r²SCAN gives monoclinic LiMo2SbO8 [C2/c] a max. polar LO freq. of 956 cm-1.

r2SCAN+SOC predicts that electrons in ZrCl4 [P2/c] has a max. power factor/τ (T = 300 K) of 12 ×10¹⁰ W/(m K² s), a max. power factor/τ (T = 600 K) of 14 ×10¹⁰ W/(m K² s) and a max. power factor/τ (T = 900 K) of 13 ×10¹⁰ W/(m K² s).

r²SCAN gives the Al(2p) photoemission peak of cubic Ga7AlAs8 [F-43m] (reference: aluminium, in space group 225) a core-electron binding energy (CEBE) measured from the VB top of 72.88 eV, a core-electron binding energy shift (ΔCEBE) of 0.18 eV, an initial-state contribution to the binding energy shift of -0.39 eV and a final-state screening contribution to the chemical shift of 0.57 eV.

r²SCAN predicts that tetragonal Nb5Si3 [I4/mcm] (at T = 600 K) has a median free path ℓ of the phonons that carry heat of 83 nm, a v_median of heat-carrying phonons of 3.9 km/s and a median lifetime of heat-carrying phonons of 22 ps.

r2SCAN+U gives monoclinic CrTiF6 [C2/m] (remark: has imaginary modes; without LO-TO splitting) a maximum zone-center phonon frequency (no LO-TO splitting) of 614 cm-1.

HSE06 predicts that rhombohedral TlTmSe2 [R-3m] has an intrinsic a-axis conductivity normalised by the relaxation time τ at 900 K of 0.00034 ×10¹⁸ per Ω m s and a σc/τ (undoped, 900 K) of 0.00082 ×10¹⁸ per Ω m s.

r2SCAN+SOC predicts that free carriers (electrons) in hexagonal Ho(OH)3 has a Seebeck coefficient α for a doping density of 1e+18/cm³ at 900 K of -567 μV/K, a Seebeck coefficient α for a doping density of 1e+19/cm³ at 900 K of -370 μV/K, a Seebeck coefficient α for a doping density of 1e+20/cm³ at 900 K of -184 μV/K and a Seebeck coefficient α for a doping density of 1e+21/cm³ at 900 K of -54 μV/K.

r2SCAN+U and HSE06 predicts that triclinic Nb4VO12 [P1] (remark: signs depend on the cell's orientation) has a piezo constant e31 of 0.44 C/m2, a piezo constant e32 of 0.55 C/m2, a piezo constant e33 of -1.57 C/m2, a piezo constant e34 of -0.98 C/m2, a piezo constant e35 of 0.18 C/m2 and a piezo constant e36 of -0.24 C/m2.

r²SCAN predicts that tetragonal TiAu4 [I4/m] (at T = 300 K) has a third-order anharmonic force in classically sampled thermal configurations as a percent of the harmonic force of 19, a percentage contribution of four-phonon processes to the scattering of heat-carrying phonons of 12 and a percentage of lattice thermal conductivity from wave-like tunnelling of 5.

r2SCAN+rVV10 predicts that tetragonal Cu2MnSnTe4 [I-42m] (at T = 300 K) has a κL,a of 6.4 W/m-K, a b-direction phonon thermal conductivity kph of 6.4 W/m-K and a κph ∥ c of 5.5 W/m-K.

r2SCAN+U predicts that tetragonal FeCrTeO6 [P42nm] has a mean on-site interatomic force constant (IFC) for Fe of 247 N/m, a mean on-site interatomic force constant (IFC) for Cr of 349 N/m, a mean on-site interatomic force constant (IFC) for Te of 690 N/m and a mean on-site interatomic force constant (IFC) for O of 250 N/m.

HSE06 gives monoclinic Ca3HfZr2N6 [C2/m] a high-frequency relative permittivity of 7.42, a n of 2.72, a birefringence magnitude of 0.265, an optical reflectivity at photon energies below Eg of 0.214 and a clamped-ion polarisability of 25.7 Å³ per formula unit.

r2SCAN+SOC predicts that triclinic Ag9GaS6 [P1] (remark: The undoped crystal's own electrons and holes change the coefficient by 10 μV/K or more up to 10¹⁹ per cm³ at 600 K and up to 10²⁰ at 900 K, and the second set's often at heavier doping and lower temperature too. Those values, of which some even have their sign reversed, hang on the gap, and on giving electrons and holes the same relaxation time. r2SCAN usually makes a gap too narrow. HSE06 gives these bands a gap of 0.89 eV) has an undoped Seebeck coefficient along the best-conducting direction at 300 K of -483 μV/K, an undoped Seebeck coefficient along the best-conducting direction at 600 K of -265 μV/K, an undoped Seebeck coefficient along the best-conducting direction at 900 K of -195 μV/K, an undoped Seebeck coefficient along the second-best conducting direction at 300 K of -497 μV/K, an undoped Seebeck coefficient along the second-best conducting direction at 600 K of -255 μV/K and an undoped Seebeck coefficient along the second-best conducting direction at 900 K of -183 μV/K.

r²SCAN gives Cu2CdSiTe2S2 [C2] (at 300 K) a κL,a of 3.6 W/m-K, a b-direction phonon thermal conductivity kph of 3.9 W/m-K and a κph ∥ c of 3.8 W/m-K.

PBEsol gives NpB12 [Fm-3m] a current-weighted carrier mean free path ℓ (300 K) of 17 nm and a current polarization (j_maj − j_min)/(j_maj + j_min) of -54 %.

r2SCAN+SOC predicts that valence-band holes in orthorhombic BiMg2O2(PO4) [Cmcm] has a Seebeck coefficient α for a doping density of 1e+18/cm³ at 600 K of 803 μV/K, a Seebeck coefficient α for a doping density of 1e+19/cm³ at 600 K of 604 μV/K, a Seebeck coefficient α for a doping density of 1e+20/cm³ at 600 K of 406 μV/K and a Seebeck coefficient α for a doping density of 1e+21/cm³ at 600 K of 210 μV/K.